First-principles data

Crystal, Space group, System, Functional, Remark, Result
W2B3, Imm2, -, RPA@r²SCAN, -, formation energy from the elements -0.29 eV per atom
Bi2Fe, I4/mcm, "(101) face, 4.4 Å film", DFT (PBEsol), -, average distance from each atom to its closest neighbor 2.563 Å; film thickness t from the outermost nuclear positions 2.878 Å; shortest interatomic distance 2.226 Å
Ge2H3Si10, -, "2D form, with Br for the outermost H", DFT (LDA), -, theoretical band-gap energy 0.45 eV
AgHfPd2, P4/mmm, "(110) face, 7.2 Å film", DFT (r2SCAN), -, average distance from each atom to its closest neighbor 2.737 Å; film thickness t from the outermost nuclear positions 4.937 Å; shortest interatomic distance 2.691 Å
Cu7PdSr8, Pmm2, middle pair, hybrid DFT (HSE06), doubtful: it includes the strain energy of another functional's geometry, pair interaction energy E_int (negative values indicate attraction) 0.096 eV
SnSb3, R-3m, -, HISS+SOC, -, DOS near EF (about ±0.2 eV) 0.245 states/eV per atom
HfMo2N4Nb, P3m1, -, SOGGA, -, DOS near EF (about ±0.4 eV) 0.491 states/eV per atom
Ca2MgS3, P-3m1, "Zn substituting for Mg, 1 in 4", DFT (r2SCAN), -, substitutional energy 2.22 eV